Simulation summary

Al diffusion along the Σ3 (110) twist grain boundary in bcc Mo was studied in GGA-PBEsol (remark: the same calculation in r2SCAN missed its lab check), where its activation energy for migration of the Al–vacancy pair on Mo sites along [1-12] equals 1.28 eV and its activation energy for migration of the Al–vacancy pair on Mo sites along [1-1-1] equals 1.09 eV.